Calculated properties

Q: What does r2SCAN with HSE06 band edges give for K replacing Ba in Ba3AlB3O9 (#148) (in the growth that favours it most) (remark: further charges may be stable)?
A: The formation energy (charge 0, Fermi level at VBM) is 1.19 eV and the formation energy (charge -1, Fermi level at VBM) is 2.54 eV.

Q: What does r2SCAN with HSE06 band edges give for Zr replacing In in Rh2O3(II)-type indium oxide (in the growth that favours it most) (remark: Its formation energy is below zero at every Fermi level, so either the crystal takes up this defect in bulk, or a competing phase that would limit it isn't listed)?
A: The formation energy (charge +1, Fermi level at VBM) is -2.69 eV and the formation energy (charge 0, Fermi level at VBM) is -0.22 eV.

Task: estimate the r2SCAN with HSE06 band edges result for Co replacing Cu in CuLaS2 (#14) (in the growth that favours it most).
Answer: formation energy (charge +1, Fermi level at VBM) -0.28 eV, formation energy (charge 0, Fermi level at VBM) 0.52 eV, formation energy (charge -1, Fermi level at VBM) 2.56 eV and formation energy (charge -2, Fermi level at VBM) 5.04 eV

Q: What does r2SCAN with HSE06 band edges give for Al on Si's site in Al2Si2O7 (C2/m) (in the growth that favours it most) (remark: The perfect crystal gains by a distortion that a defect or a carrier set off in another calculation, so it is probably unstable at 0 K, and these numbers are for the undistorted form)?
A: The formation energy (charge +2, Fermi level at VBM) is -0.98 eV, the formation energy (charge 0, Fermi level at VBM) is 1.51 eV and the formation energy (charge -1, Fermi level at VBM) is 3.49 eV.